DFT results

Y6AgAu3In2 (space group I4mm)
functional: SevenNet-0 (machine-learned potential)
mean atomic volume: 24.9 A^3/atom